Computed values

Within r2SCAN, a Si vacancy near the interface of HfSiO4 on Si(001) (4.6 Å into the Si from interface 1, the upper (001) face of Si against HfSiO4, at a site bonded to 4 Si) (remark: one site in one model; a nearby site is lower; a lower state of another sort isn't counted; not converged with the cell's size; the same calculation in HSE06 missed its lab check) is found to have a 0/-1 trap level above the silicon valence band edge of 0.51 eV. Within HSE06, a Si vacancy near the interface of SiO2 on Si(111) (1.9 Å into the Si from interface 1, at a site bonded to 4 Si) (remark: one site in one model; a metastable level; a nearby site is lower; a lower state of another sort isn't counted; the carrier is trapped on other atoms nearby; this method missed its lab check) is found to have a -1/-2 trap level above the silicon valence band edge of 0.98 eV, a (-1/-2) charge transition level below the CBM of Si of 0.15 eV, a thermodynamic transition level ε(-1/-2) relative to the valence band maximum of amorphous SiO2 of 4.48 eV and a trap depth below the conduction band of amorphous SiO2, -1/-2 transition of 2.99 eV. Hf replacing Si near the interface of HfO2 on Si(001) (8.1 Å into the Si from interface 2, the lower (001) face of Si against HfO2, at a site bonded to 4 Si) was studied in HISS (remark: one site in one model; a metastable level in HSE06; includes a wider rearrangement of the stack; its depth differs with its charge), where its +2/+1 trap level above the silicon valence band edge equals 0.31 eV. a Si dangling bond (backed by two N and one O) with added S near the interface of Si4O5N2 on Si(001) (1.9 Å into the amorphous Si4O5N2 from interface 1) was studied in r2SCAN (remark: one site in one model; a lower structure may be missing; the same calculation in HSE06 missed its lab check), where its 0/-1 trap level above the silicon valence band edge equals 0.16 eV.